DFT-HSE06 predicts that Se$_{4}$Si$_{3}$ [Pbam] has a calculated E$_{gap}$ of 0.00 eV.

r2SCAN+rVV10 predicts that Co$_{4}$Ni$_{2}$Pt$_{3}$ [C2/m] has a calculated E$_{gap}$ of 0.00 eV.

vdW-DF-cx gives RuIr3 [I4/mmm] a calculated E$_{gap}$ of 0.00 eV.

DFT-r2SCAN predicts that Be$_{2}$CdS$_{2}$Se [Imm2] ([100] axis strained by +1.6%, remaining dimensions unchanged) has a calculated E$_{gap}$ of 2.33 eV.

DFT-r2SCAN gives Cs3KAu2P2 [Pm] a calculated E$_{gap}$ of 0.99 eV.

r2SCAN+D4 gives BaS$_{5}$Sr$_{4}$ [I4/mmm] a calculated E$_{gap}$ of 2.75 eV.

WC predicts that Al$_{3}$BaPt [I4mm] (lattice parameters set to BaPtSi$_{3}$ values) has a calculated E$_{gap}$ of 0.00 eV.

HISS gives AgIn$_{3}$La$_{2}$ [P3m1] (at 3 GPa) a calculated E$_{gap}$ of 0.00 eV.

DFT-r2SCAN predicts that AlBiHg$_{2}$O$_{6}$ [R3] (lattice parameters set to Cd$_{2}$AlBiO$_{6}$ values) has a calculated E$_{gap}$ of 0.43 eV.

DFT-HSE06 gives Pd5PtCu2 [I4/mmm] a calculated E$_{gap}$ of 0.00 eV.

optB88-vdW gives CoPt$_{2}$W [Cmmm] a calculated E$_{gap}$ of 0.00 eV.

HSE06+D3(BJ) gives AlSI [C2/m] a calculated E$_{gap}$ of 2.66 eV.

MS-PBEl predicts that PdNiSi2 [P4/mmm] (on the lattice of PdNiGa2) has a calculated E$_{gap}$ of 0.00 eV.

SCAN+rVV10 predicts that LaPtSi [I4$_{1}$md] has a calculated E$_{gap}$ of 0.00 eV. When it is measured, the band gap is 0 eV (tI12, a metal, no gap).

DFT (LDA) gives AlAuBa$_{2}$ [Amm2] (lattice parameters set to Ba$_{2}$MgAu values) a calculated E$_{gap}$ of 0.00 eV.

MN12-SX gives Al$_{5}$Mn [P$\bar{6}$2m] (under biaxial strain of +1% in the (0001) plane) a calculated E$_{gap}$ of 0.00 eV.

TPSS predicts that NbPd [P4/mmm] has a calculated E$_{gap}$ of 0.00 eV.

B3LYP predicts that La2InSbTe6 [Cm] has a calculated E$_{gap}$ of 1.29 eV.

DFT (LDA) gives AgCa$_{2}$IO$_{6}$ [R3] (ε_[1$\bar{1}$00] = +4.5%, uniaxial) a calculated E$_{gap}$ of 1.03 eV.

GW (G0W0@PBEsol) predicts that rock-salt BrNa (at 1.5 GPa) has a calculated E$_{gap}$ of 6.87 eV. As measured, BrNa (NaCl structure, Fm-3m) at ambient pressure has a band gap of 7.5 eV.

rSCAN predicts that BaF$_{6}$W [Fm$\bar{3}$m] has a calculated E$_{gap}$ of 0.00 eV.

DFT-PBEsol predicts that Ba$_{3}$Bi$_{2}$Se$_{6}$ [R$\bar{3}$m] has a calculated E$_{gap}$ of 0.42 eV.

DFT-HSE06 gives AgNaRb$_{2}$Se$_{4}$Ti [C222] (at 8 GPa) a calculated E$_{gap}$ of 1.87 eV.

DFT (LDA) predicts that AgCu$_{2}$Ga [P4/mmm] has a calculated E$_{gap}$ of 0.00 eV.

DFT (LDA) gives PdGa2 [Fm-3m] a calculated E$_{gap}$ of 0.00 eV.

DFT-HSE06 gives BInLi$_{2}$S$_{4}$ [I$\bar{4}$] a calculated E$_{gap}$ of 4.13 eV.

DFT-HSE06 gives K$_{2}$P$_{2}$Pt [Cmcm] a calculated E$_{gap}$ of 1.31 eV.

DFT (LDA) predicts that S$_{2}$SeY$_{2}$ [Immm] has a calculated E$_{gap}$ of 1.64 eV.

r2SCAN0 gives As$_{3}$ScSe$_{6}$ [R3m] a calculated E$_{gap}$ of 1.78 eV.

r2SCAN+D3(BJ) predicts that F$_{4}$O$_{4}$P$_{3}$Sb [P1] has a calculated E$_{gap}$ of 3.61 eV.

SCAN gives CdSe [Fm-3m] (at 1 GPa) a calculated E$_{gap}$ of 0.00 eV. Measurements on CdSe (P63mc) at ambient pressure find a band gap of 1.74 eV (300 K).

LDA+SOC predicts that orthorhombic Cu2WNbTa2 [Cmmm] (same cell size and shape as Ta2NbWRu2) has a calculated E$_{gap}$ of 0.00 eV.